an intermediate of the gas-phase oxidative addition CoH(PF3)3 + H2 → CoH3(PF3)3, singlet, with both the old and the new bonds; ωB97X-V; Hirshfeld partial charge summed over the first reactant's atoms: -0.07 e
product complex (PC) for Pt(CH3O)F5 + CH3OH → Pt(CH3O)2F4 + HF (protolysis, gas phase), on the triplet surface; ωB97X-D3(BJ); Hirshfeld partial charge summed over the first reactant's atoms: -0.35 e; excess of spin-up over spin-down electrons on the first reactant's atoms: 1.12